{"formula": "tin zirconium oxide (SnZrO3)", "sg": "P4mm, #99", "case": "+0.5% uniaxial strain along [110]", "xc": "DFT (r2SCAN)", "unit cell dimension a [angstrom]": 4.092, "lattice parameter c [angstrom]": 4.332, "crystal density [g/cm3]": 5.904, "nearest-neighbor distance averaged over all atoms [angstrom]": 2.099, "shortest bond length from Sn to its first coordination sphere [angstrom]": 2.431, "maximum distance from Sn to its first-shell neighbors [angstrom]": 2.431}
{"formula": "As2 La4 S1 Se2", "sg": "C2/m, #12", "case": "+1% uniaxial strain along [010]", "xc": "DFT (r2SCAN)", "volume [Å³ per atom]": 29}
{"formula": "intermetallic Pt2Ni", "sg": "Immm, #71", "case": "spins alternating (110) planes", "xc": "DFT (r2SCAN)", "crystal density [g/cm3]": 17.77, "nearest-neighbor distance averaged over all atoms [angstrom]": 2.652}
{"formula": "intermetallic Co5CuTi6", "sg": "Cmmm, #65", "case": "+2% biaxial strain in the (100) plane", "xc": "EAM (force field)", "energy difference ΔE with respect to the unstrained lattice [meV/atom]": 7.622, "⟨σ∥⟩ (tension positive) [GPa]": 4.091}
{"formula": "ordered AlSe0.5S0.5", "sg": "R3m, #160", "xc": "DFT (LDA)", "electron band mass [m_e]": 0.43}
{"formula": "Ba2PdSe", "sg": "R-3m", "xc": "DFT (LDA)", "directionally averaged hole effective mass (harmonic mean) [m_e]": 0.283, "Hill shear modulus [GPa]": 17.16, "E_Hill [GPa]": 45.17, "C11 [GPa]": 62.58, "C12 [GPa]": 25.13}
{"formula": "tin zinc selenide (SnZnSe2)", "sg": "P3m1, #156", "case": "at 4 GPa", "xc": "LC-ωPBE", "computed bandgap [eV]": 4.2}
{"formula": "intermetallic Fe7Pd", "sg": "I4/mmm, #139", "xc": "PBEsol+SOC", "DOS near EF (about ±0.2 eV) [states/eV per atom]": 0.733, "highest spin moment of any atom [μ_B]": 2.702, "maximum magnitude of the site-projected orbital moment [μ_B]": 0.056}